| Formula | Space group | Case | Functional | Average DOS within approximately ±0.2 eV of the Fermi level [states/eV per atom] |
|---|---|---|---|---|
| ordered Sb2Se0.5Te2.5 | Imm2 | at 1.5 GPa | r²SCAN-L | 0.625 |
| Pt3Se | Cmcm | - | DFT-r2SCAN | 0.665 |